First-principles data

crystal & symmetry & method & electron effective mass m* [mₑ] \\
\hline
monoclinic MgAgAlSe$_{3}$ & Cm, no. 8 & PBEsol & 0.14 \\
InGa4P2As3 & Imm2 & r²SCAN & 0.07 \\
orthorhombic Mg$_{2}$Pb$_{2}$S$_{3}$Se & Cmm2, no. 35 & LDA & 0.44 \\
CaPbCl4 & C2/m & r2SCAN+rVV10 & 0.95 \\